Calculated properties

| formula | functional | unit-cell parameter a [Å] | lab value |
|---|---|---|---|
| erlichmanite (osmium disulfide) | rev-vdW-DF2 | 5.652 | a = 5.62 Å (pyrite type) |